{"formula": "Au₃AsSeS₂", "sg": "No. 8", "xc": "hybrid DFT (HSE06)", "calculated direct gap Eg,dir [eV]": 1.821}
{"formula": "La₃MnAlS₇", "sg": "No. 173", "case": "ferromagnetic (0001) sheets with alternating magnetization", "xc": "GW (G0W0 from r2SCAN)", "calculated direct gap Eg,dir [eV]": 3.370}
{"formula": "Sn₃Zr₂SSe₉", "sg": "No. 156", "xc": "B3PW91", "calculated direct gap Eg,dir [eV]": 1.962}
{"formula": "ordered In₀.₅Al₀.₅S₀.₂₅Te₀.₇₅", "sg": "No. 156", "xc": "N12", "calculated direct gap Eg,dir [eV]": 0.606}
{"formula": "Ga₂Se₂Te", "sg": "No. 109", "case": "+1.5% biaxial (001) strain at constant perpendicular cell length", "xc": "GW (G0W0 from HSE06)", "calculated direct gap Eg,dir [eV]": 3.209}
{"formula": "ordered In₀.₄Sc₀.₆N", "sg": "No. 160", "case": "fixed In₂Ga₃N₅ cell", "xc": "mBJ", "calculated direct gap Eg,dir [eV]": 2.347}
{"formula": "NaMgSb", "sg": "No. 129", "xc": "DFT (PBEsol)", "calculated direct gap Eg,dir [eV]": 1.122}
{"formula": "C₂₀H₁₀N₂", "sg": "No. 2", "case": "at 6 gigapascals", "xc": "TASK", "calculated direct gap Eg,dir [eV]": 0.768}
{"formula": "CsSnPBr₆", "sg": "No. 149", "xc": "vdW-DF-cx", "calculated direct gap Eg,dir [eV]": 2.290}
{"formula": "MgZn4Se4Te", "sg": "Imm2", "xc": "hybrid DFT (HSE06)", "calculated direct gap Eg,dir [eV]": 2.221}
{"formula": "CaRuO₄", "sg": "No. 141", "xc": "hybrid DFT (HSE06)", "calculated direct gap Eg,dir [eV]": 2.554, "highest spin moment of any atom [Bohr magnetons]": 1.115, "median photon energy hν for optical transitions [eV]": 7.704}
{"formula": "Pb₇Se₃Te₄", "sg": "No. 166", "case": "+1.6% axial strain along [0001] at fixed cross-section", "xc": "hybrid DFT (HSE06)", "calculated direct gap Eg,dir [eV]": 1.075}
{"formula": "CaO₆Cl₂", "sg": "No. 15", "xc": "DD-r2SCANH", "calculated direct gap Eg,dir [eV]": 9.026}
{"formula": "NaBe₄As₃", "sg": "No. 123", "xc": "sX-LDA", "calculated direct gap Eg,dir [eV]": 1.317}
{"formula": "MgZn₅Se₂Te₄", "sg": "No. 156", "xc": "GW (G0W0 from r2SCAN)", "calculated direct gap Eg,dir [eV]": 2.000}
{"formula": "Ba₂Sr₂PbGeS₈", "sg": "No. 6", "xc": "hybrid DFT (HSE06)", "calculated direct gap Eg,dir [eV]": 2.464}